First-principles data

| Crystal | System | Theory | Remark | Result |
|---|---|---|---|---|
| hydrogen-terminated Si(001)-2×1 surface | reaction GeH2(g) + H* → GeH3* (insertion in a surface bond) at a surface Si atom, A = 2.36 nm² per surface cell | r2SCAN+rVV10 | - | ZPE correction to the activation barrier, relative to the adsorbed state -0.04 eV; difference in zero-point energy between the transition state and the separated reactants 0.04 eV; ΔE_ZPE of adsorption, prior to reaction 0.09 eV; ΔE_ZPE of the product state, referenced to the separated reactants 0.13 eV |
| molybdenum substituted for one silicon atom 1.4 Å beneath the silicon-terminated (011) surface of RhSi with the MnP-type structure | cell edges b₀ < a₀ < c₀ | BEEF-vdW on rescaled rev-vdW-DF2 geometries | the same calculation in rev-vdW-DF2 missed its lab check on pure metals; a whole plane shifted sideways, so it may depend on the slab's size; reference state: a whole plane shifted sideways, so it may depend on the slab's size | seg. energy (ref. like site at depth 4.2 Å, negative favors this site) -0.23 eV |